First-principles data

compound; system; theory; remark; maximum total electron-impact ionization cross section [Å²]
gaseous TeF2; name: tellurium difluoride; binary-encounter-Bethe (BEB) theory on Hartree-Fock orbitals with an ωB97M-V threshold; this method missed its lab check; 5.95